r²SCAN gives ordered LaAs0.5Sb0.5 [R-3m] (remark: doubtful: the average over energy may be far from the value at the Fermi level itself, and can even change the other way) a N(E) within ~0.4 eV of EF of 0.123 states/eV per atom.
SOGGA11 predicts that H_i⁰ in CrV2Ti [P4/mmm] (32-atom supercell, referenced to the pure elements) (remark: doubtful: it includes the strain energy of another functional's geometry) has a formation energy of -0.38 eV.